DFT results

We ran r2SCAN+rVV10 on CrMoCN (space group P3m1) (+2% biaxial strain in the (0001) plane) and found that its volume is 9.5 Å³ per atom. When Nb3Ru (space group Cmcm) is calculated with GGA-PBEsol, the volume is 16.3 Å³ per atom.